DFT results

* Ga2S2Te in I41md, Ta substituting for Ga, 1 in 16: DFT-HSE06 calculated gap between filled and empty levels 1.377 eV, net spin moment of the cell 2 μB, largest spin moment on one atom 1.060 μB
* NaAuS2O8 in P21/c, neutral O vacancy (site 2 of 4), 48-atom cell: DFT-HSE06 calculated gap between filled and empty levels 3.179 eV
* SbTaO4 in Pnna, N substituting for O (2-fold site), 3.12% N: LAK calculated gap between filled and empty levels 1.380 eV
* LiNbO3-type ZnSnO3 in R3c, Ir substituting for Sn, 1 in 8: MS0 calculated gap between filled and empty levels 0.449 eV
* InGa6As7 in R3, Sb_As defect (site 2 of 3), 1 out of 14: DFT-PBEsol calculated gap between filled and empty levels 0.180 eV
* In6GaAs7 in Cm, Se_As defect (site 3 of 7), 1 out of 21: DFT-HSE06 calculated gap between filled and empty levels 0.000 eV
* In6AlAs2Sb5 in Cm, V_In^× defect (site 3 of 6), simulation box of 42 atoms: DFT-PBEsol calculated gap between filled and empty levels 0.000 eV
* Ga2Al3BAs6 in Pm, Pb_Ga defect (site 2 of 2), 1 out of 4: DFT-PBEsol calculated gap between filled and empty levels 0.000 eV
* MnSb4Se7 in C2/m, I_Se defect (next to 1 Mn and 3 Sb), 1 out of 21: DFT-PBEsol (remark: not the ground state; doubtful: the moment doesn't fit the electron count, so bands are partly filled on this k-mesh) calculated gap between filled and empty levels 0.000 eV
* WMoS3Se in P-6m2, V substituting for W (site 2 of 2), 1 in 6: DFT-PBEsol calculated gap between filled and empty levels 0.000 eV
* BaSi2 in P4332, S substituting for Si, 1 in 32: DFT-PBEsol calculated gap between filled and empty levels 0.000 eV
* Rb2LiTiCl6 in P-3m1, Ti_i^× defect, simulation box of 30 atoms: LC-ωPBE calculated gap between filled and empty levels 5.264 eV, net spin moment of the cell 5 μB, largest spin moment on one atom 1.619 μB
* CdHg2ZnTe4 in P-42m, Ga substituting for Zn, 1 in 4: DFT-PBEsol calculated gap between filled and empty levels 0.000 eV
* nickel diselenide, Ni_Se^× defect in a sheet, simulation box of 36 atoms: DFT-r2SCAN calculated gap between filled and empty levels 0.143 eV
* Ge3Si in Pmc21: DFT (LDA) calculated gap between filled and empty levels 0.000 eV
* MgHgZn2Te4 in I-4, Ga_Hg defect, 1 out of 4: DFT-HSE06 calculated gap between filled and empty levels 0.000 eV